First-principles data

## loss of the cyclic CH₂CH₂CHCHCH₂CHCHCH ligand from adsorbed Cu(cyclo-CH₂CH₂CHCHCH₂CHCHCH) to the Cu(111) surface, leaving Cu*
harmonic transition-state theory on optB88-vdW//rev-vdW-DF2 results
remark: the same calculation in rev-vdW-DF2 missed its lab check on barriers; DFT didn't follow the whole path
base-10 logarithm of the forward reaction rate constant in s⁻¹ at 200 °C: 4.4
base-10 logarithm of the forward reaction rate constant in s⁻¹ at 300 °C: 5.7
base-10 logarithm of the forward reaction rate constant in s⁻¹ at 400 °C: 6.6
log10 of the reverse reaction rate per site in s⁻¹ at unit coverages and 300 °C: 9.2